DFT results

Crystal  Symmetry  System  Method  Remark  Result
m-HfO2  -  nitrogen-on-oxygen substitution (N_O), at the O site with 3 Hf neighbors (average distance 2.08 Å), spin moment 1 μB in the +2 charge state and 0 μB in the +1 charge state, with the +2 charge state in a metastable structure  r2SCAN  one charge is never the lowest (negative U); such values missed their lab check  effective phonon frequency ħΩ for charge state +2 in the +2/+1 configuration coordinate diagram 35 meV; reorganization energy in charge state +1, from the optimized geometry of charge state +2 1.26 eV; SHR in charge state +1, from the geometry of charge state +2 31; effective phonon frequency ħΩ for charge state +1 in the +2/+1 configuration coordinate diagram 36 meV; photoluminescence linewidth at 0 K for recombination of a conduction-band electron with the defect in charge state +2 0.57 eV
ZnGaInO4  P2/m  gold-on-gallium substitution (Au_Ga), ordered cation arrangement, net magnetization 1 μB (q = +1), 0 μB (q = 0)  r2SCAN  such values missed their lab check  effective phonon frequency ħΩ for charge state +1 in the +1/0 configuration coordinate diagram 26 meV; reorganization energy in charge state 0, from the optimized geometry of charge state +1 0.72 eV; SHR in charge state 0, from the geometry of charge state +1 20; effective phonon frequency ħΩ for charge state 0 in the +1/0 configuration coordinate diagram 27 meV; photoluminescence linewidth at 0 K for recombination of a conduction-band electron with the defect in charge state +1 0.42 eV
beta-Si3N4  P63/m  mercury-on-silicon substitution (Hg_Si), total spin moment of 2 μB in the 0 charge state and 1 μB in the -1 charge state  r2SCAN  such values missed their lab check  effective phonon frequency ħΩ for charge state 0 in the 0/-1 configuration coordinate diagram 36 meV; reorganization energy in charge state -1, from the optimized geometry of charge state 0 0.51 eV; SHR in charge state -1, from the geometry of charge state 0 9.1; effective phonon frequency ħΩ for charge state -1 in the 0/-1 configuration coordinate diagram 41 meV; photoluminescence linewidth at 0 K for recombination of a conduction-band electron with the defect in charge state 0 0.46 eV